First-principles data

We ran r2SCAN+rVV10 on the reaction Si2H6(g) → SiH3* + SiH3* (dissociative adsorption) at neighbouring atoms of two dimers in one row (bare Ge and bare Ge) on otherwise H-covered Si(001) with a (2×1) reconstruction (surface supercell of 2.36 nm²) and found that its TS bond distance Si-Ge, shorter of the two bonds formed in the reaction is 2.82 Å, its TS bond distance Si-Ge, longer of the two bonds formed in the reaction is 2.92 Å, its R(Si-Si) in the transition-state geometry, bond broken is 2.41 Å and its lower bound on ν‡ (imaginary mode, absolute value) is 101 cm-1.

When the reaction SiH2Cl2(g) + H* → SiH2Cl* + HCl(g) (exchange with a surface group; the two bonds swap partners) at a surface Ge atom on Ge(001)-(2×1)-H surface (surface supercell of 2.56 nm²) is calculated with r2SCAN+rVV10, the R(Si-Ge) in the transition-state geometry, new bond is 2.74 Å, the R(Cl-H) in the transition-state geometry, new bond is 1.86 Å, the R(Si-Cl) in the transition-state geometry, bond broken is 2.75 Å, the R(Ge-H) in the transition-state geometry, bond broken is 1.80 Å and the lower bound on ν‡ (imaginary mode, absolute value) is 536 cm-1.